crystal & system & functional & ionisation energy [eV] \\
\hline
SnO & freestanding sheet, using the CdO cell parameters & PW91 & 5.11 \\